A Mn_Si center in 4H-silicon carbide (P63mc, #186) (4H polytype, charge 0, spin 3/2, on the hexagonal site of Si, about C3v symmetry, nucleus: C with 4 Si at 1.87 to 1.89 Å, 4.76 Å from the atom with the most spin, mean of 3 alike) was studied in HSE (remark: may be spin-contaminated), where its principal ¹³C hyperfine coupling constant of smallest magnitude equals 1.50 MHz, its ¹³C hyperfine principal value A_2 (intermediate in magnitude) equals 1.54 MHz, its A(¹³C) principal value (largest in magnitude) equals 2.44 MHz and its part of the ¹³C hyperfine constant a_iso due to core-electron spin polarization equals -0.08 MHz. An In atom (bonded to 6 O at 2.11 to 2.48 Å) in amorphous In2O3 (defect-free, quenched sample 2) was studied in r²SCAN (remark: such values missed their lab check, which had only other elements; a learned potential made the glass), where its ¹¹⁵In C_Q equals 267 MHz and its electric-field-gradient (EFG) asymmetry η equals 0.37. Within RPBE//rev-vdW-DF2, C2H2(ads) → 2 CH(ads) on Rh(111) with 23.8 preadsorbed B atoms per nm² (1.01 nm² cell) (remark: the layer has a lower arrangement that the search missed; the surface itself rearranges; counts from the reactant's rearranged layer; the top may be too high, as its layer is in a higher form than the reactant's; the clean surface's value is doubtful) is found to have a coverage-induced shift of the transition-state energy from its clean-surface value, both relative to the gas phase of -0.16 eV. Within ωB97M-V//r²SCAN+rVV10, HCl adsorbed on bare zinc-blende ZnS(110) (coverage 0.82 per nm², intact) (remark: the same calculation in r2SCAN+rVV10 missed its lab check) is found to have an E_slab+ads − E_slab − E_ads,free of -0.49 eV.